Simulation summary

BaCaZr₂O₆ (Cmmm) was studied in r²SCAN, where its distance to the next valence band equals 0.01 eV.
NaLiCa2F6 (R3) was studied in r²SCAN, where its distance to the next valence band equals 0.00 eV.
Within r²SCAN, Li2Dy2HfS6 (C2/m) is found to have a distance to the next valence band of 0.01 eV.
MgS (R3m) was studied in r²SCAN, where its distance to the next valence band equals 0.00 eV.
K₂LiRh₃F₁₂ (R3̄m) was studied in r²SCAN, where its distance to the next valence band equals 0.01 eV.
Cs₃KAu₆S₅ (P31m) was studied in r²SCAN+rVV10, where its distance to the next valence band equals 0.00 eV.
Within r²SCAN, Y2O2(O2) (C2/m) is found to have a distance to the next valence band of 0.06 eV.
(CH₆N₃)(BF₄) (R3m) was studied in r²SCAN+rVV10, where its distance to the next valence band equals 0.00 eV.
Within r²SCAN+rVV10, C₁₈H₁₈Cl₂F₄N₂Pd (P1̄) is found to have a distance to the next valence band of 0.01 eV.
Within r²SCAN+rVV10, FrNaHgSe₂ (Cmme) is found to have a distance to the next valence band of 0.02 eV.
Within r²SCAN+rVV10, C₁₈H₃₄MgN₄O₁₄ (P1̄) is found to have a distance to the next valence band of 0.14 eV.
Within r²SCAN, K₂ThTeO₆ (Fm3̄m) is found to have a distance to the next valence band of 0.00 eV.